[GGA-PBEsol] tetragonal Ca8AuBi5 (No. 82), neutral Bi_Ca (site 2 of 2), 28 atoms per supercell, pure elements as reference: formation energy = 1.95 eV
[HSE] rhombohedral Ba8RhPt3 (No. 166), neutral V_Ba (next to 2 Pt and 1 Rh), 24-site supercell: density of states within about 0.4 eV of the Fermi level = 0.548 states/eV per atom
[evGW@r2SCAN] Al5P4Sb (R3m), As substituting for P (site 1 of 4), 1 in 12: calculated widest gap near the Fermi level = 0.782 eV, calculated gap between filled and empty levels = 0.782 eV
[HSE] orthorhombic SrBiAs(001) surface (No. 63), 10.8 Å thick film: calculated band gap = 0.00 eV